{"formula": "boron arsenide", "sg": "F-43m, No. 216", "case": "stretched equally in all directions within (111), thickness unconstrained", "xc": "DFT (r2SCAN)", "out-of-plane strain at 0.8% biaxial strain [%]": -0.2, "out-of-plane strain at 2% biaxial strain [%]": -0.4, "out-of-plane strain at 4% biaxial strain [%]": -0.7, "out-of-plane strain at 6% biaxial strain [%]": -1.1, "out-of-plane strain at 8% biaxial strain [%]": -1.4, "out-of-plane strain at 10% biaxial strain [%]": -1.7}
{"formula": "gallium antimonide", "sg": "F-43m, No. 216", "case": "under (001)[110] shear, all other stress components relaxed", "xc": "DFT (r2SCAN)", "strain along the plane normal under 1.4% shear [%]": 0.0, "strain along the plane normal under 3.5% shear [%]": 0.1, "strain along the plane normal under 7% shear [%]": 0.5, "strain along the plane normal under 10.5% shear [%]": 1.0, "strain along the plane normal under 14% shear [%]": 1.7, "strain along the plane normal under 17.5% shear [%]": 2.5}
{"formula": "Zr", "sg": "P63/mmc", "case": "in shear on (0001) along [1-100], other stresses relaxed", "xc": "DFT (r2SCAN)", "strain along the plane normal under 1.4% shear [%]": 0.0, "strain along the plane normal under 3.5% shear [%]": 0.0, "strain along the plane normal under 7% shear [%]": 0.1, "strain along the plane normal under 10.5% shear [%]": 0.2, "strain along the plane normal under 14% shear [%]": 0.3, "strain along the plane normal under 15.8% shear [%]": 0.4}
{"formula": "platinum dialuminide", "sg": "Fm-3m, No. 225", "case": "CaF2-type lattice under a superposed hydrostatic pressure of 4 GPa, sheared in the (001) plane in the [110] direction, other stresses relaxed, referenced to the compressed state", "xc": "DFT (r2SCAN)", "remark": "past the first instability in r2SCAN", "strain along the plane normal under 10.5% shear [%]": -1.4, "strain along the plane normal under 14% shear [%]": -2.6, "strain along the plane normal under 17.5% shear [%]": -4.2, "strain along the plane normal under 21% shear [%]": -6.0, "strain along the plane normal under 24.5% shear [%]": -7.9, "strain along the plane normal under 28% shear [%]": -9.9}
{"formula": "cadmium selenide", "sg": "F-43m, No. 216", "case": "under (111)[11-2] shear, all other stress components relaxed", "xc": "DFT (r2SCAN)", "strain along the plane normal under 42% shear [%]": -3.8, "strain along the plane normal under 45.5% shear [%]": -4.2, "strain along the plane normal under 47.2% shear [%]": -4.4, "strain along the plane normal under 49% shear [%]": -4.6}
{"formula": "Al3Sc", "sg": "Pm-3m", "case": "L12 structure, in biaxial tension in (100), equal strains in the plane, free along its normal", "xc": "DFT (r2SCAN)", "remark": "past the first instability in r2SCAN", "out-of-plane strain at 10% biaxial strain [%]": -5.7, "out-of-plane strain at 10.5% biaxial strain [%]": -6.3, "out-of-plane strain at 11% biaxial strain [%]": -9.3, "out-of-plane strain at 12% biaxial strain [%]": -12.0}
{"formula": "tantalum nitride", "sg": "P-62m, No. 189", "case": "ε polymorph, slip plane (11-20), shear direction [0001], all other stresses zero", "xc": "DFT (r2SCAN)", "strain along the plane normal under 1.4% shear [%]": 0.0, "strain along the plane normal under 3.5% shear [%]": 0.1, "strain along the plane normal under 7% shear [%]": 0.4, "strain along the plane normal under 10.5% shear [%]": 0.8, "strain along the plane normal under 14% shear [%]": 1.5, "strain along the plane normal under 17.5% shear [%]": 2.4}
{"formula": "zinc sulfide", "sg": "P63mc, No. 186", "case": "B4 structure, fully relaxed (pure) shear in the (0001)[1-100] system", "xc": "DFT (r2SCAN)", "strain along the plane normal under 35% shear [%]": -1.3}